Calculated properties

Within r²SCAN, an arsenic-for-carbon substitution in CN in No. 58 (1 of 16 replaced) is found to have a ΔE_sub of 7.25 eV.
Within r²SCAN, a sulfur-for-oxygen substitution (site 1 of 3) in double perovskite Ca2AlTaO6 (1 of 24 replaced) (remark: doubtful: the cell isn't fully relaxed) is found to have a ΔE_sub of 4.95 eV.
A mercury-for-zinc substitution in RbZn2BO3Br2 in No. 155 (1 of 8 replaced) was studied in r²SCAN, where its ΔE_sub equals 2.76 eV.
A phosphorus-for-carbon substitution (site 2 of 2) in Si4C3Ge in No. 25 (1 of 12 replaced) was studied in GGA-PBEsol, where its ΔE_sub equals 0.51 eV.
A germanium-for-gallium substitution (site 3 of 3) in ScRh6Ga5 in No. 12 (1 of 15 replaced) was studied in r2SCAN+SOC (remark: doubtful: it includes the strain energy of another functional's geometry), where its ΔE_sub equals 0.99 eV.
Within r2SCAN+D3(BJ)-ATM, Zn substituting for Al in InGaAl2P4 in I-42m (1 in 16) is found to have a ΔE_sub of 1.67 eV.
Within HSE, a hafnium-for-titanium substitution (5-fold site) in Ti3SiO8 in No. 8 (1 of 9 replaced) (remark: doubtful: two programs disagree under PBEsol) is found to have a ΔE_sub of -0.27 eV.
Within MACE-MPA-0+D3(BJ) (machine-learned potential), a copper-for-magnesium substitution in MgCdZn2Se4 in No. 121 (1 of 5 replaced) is found to have a ΔE_sub of 2.30 eV.
An antimony-for-arsenic substitution (site 3 of 4) in In3GaP2As2 in No. 160 (1 of 12 replaced) was studied in DFT-LDA (remark: doubtful: it includes the strain energy of another functional's geometry), where its ΔE_sub equals 0.59 eV.
Within GGA-PBEsol, Ru substituting for Ir in IrSb in P63/mmc (1 in 24) is found to have a ΔE_sub of 0.20 eV.
A cadmium-for-indium substitution in TlSe-type InGaTe2 (1 of 8 replaced) was studied in SOGGA11 (remark: doubtful: it relaxed to a cell whose proportions differ from the given one's by over 8%), where its ΔE_sub equals 0.20 eV.
Within r2SCAN+rVV10+SOC, a copper-for-gold substitution in TiAu2Al in No. 225 (1 of 16 replaced) is found to have a ΔE_sub of 0.34 eV.
Within r²SCAN, a tin-for-gallium substitution in In2GaAlAs4 in No. 121 (1 of 5 replaced) (remark: doubtful) is found to have a ΔE_sub of 1.24 eV.
Within TM, a lead-for-indium substitution (6-fold site) in CsIn3 in No. 22 (1 of 18 replaced) (remark: doubtful: it includes the strain energy of another functional's geometry) is found to have a ΔE_sub of 0.45 eV.
Within HSE, a cadmium-for-zinc substitution in Zr3IrRhAuZn3 in No. 143 (1 of 9 replaced) is found to have a ΔE_sub of 0.54 eV.
A tantalum-for-zirconium substitution in Zr2AgS4 in No. 141 (1 of 8 replaced) was studied in optB86b-vdW (remark: doubtful: it includes the strain energy of another functional's geometry), where its ΔE_sub equals 2.03 eV.
Sb substituting for Si in FeSi2 in P4/mmm (1 in 36) was studied in optB88-vdW (remark: doubtful: it includes the strain energy of another functional's geometry), where its ΔE_sub equals 2.25 eV.
Ca substituting for Ag in AgZn2GaO4 in I-42m (1 in 4) was studied in HSE (remark: doubtful: it includes the strain energy of another functional's geometry), where its ΔE_sub equals -4.33 eV.
A scandium-for-tantalum substitution (site 1 of 4) in Ta5Nb2MoC8 in No. 12 (1 of 10 replaced) was studied in HSE (remark: doubtful: it includes the strain energy of another functional's geometry), where its ΔE_sub equals -0.85 eV.
Within GGA-PBEsol, a manganese-for-iron substitution in KLaFe2O6 in No. 123 (1 of 8 replaced) is found to have a ΔE_sub of -1.11 eV.
O substituting for N (site 2 of 7) in YSc5AlN7 in Cm (1 in 14) was studied in HSE (remark: doubtful: it includes the strain energy of another functional's geometry), where its ΔE_sub equals -2.82 eV.
Within MACE-MPA-0 (machine-learned potential), Os substituting for Fe in RuFeIr6 in P4/mmm (1 in 4) is found to have a ΔE_sub of 0.25 eV.
Within r²SCAN, a ruthenium-for-selenium substitution (site 2 of 2) in gamma-GaSe in No. 160 (1 of 14 replaced) (remark: doubtful: it includes the strain energy of another functional's geometry) is found to have a ΔE_sub of 4.59 eV.
A silicon-for-aluminum substitution in In4AlP4As in No. 119 (1 of 5 replaced) was studied in GGA-PBEsol (remark: doubtful), where its ΔE_sub equals 1.58 eV.